{"formula": "Ag3Al7", "case": "(110) film, about 12 Å thick ({551} on the underlying cubic axes), with Sn for the outermost Al", "xc": "GGA-PBEsol", "computed band-gap energy [eV]": 0.0}
{"formula": "W2Cr", "case": "thin (101)-oriented layer, ~12 Å slab cut parallel to {310} of the cubic parent structure, with Mo occupying the outermost W sites", "xc": "HISS", "computed band-gap energy [eV]": 0.0}
{"formula": "(10-10) Sc6IrSb2 surface", "sg": "P-62m, No. 189", "case": "19.8 Å thick", "xc": "HSE06 hybrid DFT", "computed band-gap energy [eV]": 0.0}
{"formula": "SrAg2Zn", "sg": "R-3m", "case": "(11-20) surface, 4.5 Å film", "xc": "HSE06 hybrid DFT", "computed band-gap energy [eV]": 0.0}
{"formula": "Pb2Ca2SbBiS", "sg": "I4mm, No. 107", "xc": "B1WC", "computed band-gap energy [eV]": 1.2}
{"formula": "neptunium dodecaboride (NpB12)", "sg": "Fm-3m, No. 225", "case": "(001) surface, 7.4 Å thick", "xc": "r2SCAN meta-GGA", "computed band-gap energy [eV]": 0.0}
{"formula": "CaMgLa2", "sg": "P4mm", "case": "(110) surface, 7.8 Å film", "xc": "HSE06 hybrid DFT", "computed band-gap energy [eV]": 0.0}
{"formula": "Ba2YO3F", "sg": "P4/nmm", "case": "(100) surface, 10.8 Å film", "xc": "r²SCAN+D3(BJ)", "computed band-gap energy [eV]": 2.9}
{"formula": "(001) SnGe2 surface", "sg": "I4_1/amd, No. 141", "case": "d_slab = 9.0 Å, hydrogen termination", "xc": "DFT-LDA", "computed band-gap energy [eV]": 0.4}
{"formula": "(111) CaTl3 surface", "sg": "Pm-3m, No. 221", "case": "22.0 Å thick", "xc": "GGA-PBEsol", "computed band-gap energy [eV]": 0.0, "experiment": "bulk CaTl3 (Pm-3m): band gap = 0 eV (a metal, no gap)"}
{"formula": "Cs3KAu2P2", "sg": "Pm", "xc": "r²SCANh", "computed band-gap energy [eV]": 1.5}
{"formula": "(110) Ir8Cu surface", "sg": "I4/mmm, No. 139", "case": "5.7 Å thick", "xc": "PBEsol+DMFT", "computed band-gap energy [eV]": 0.0}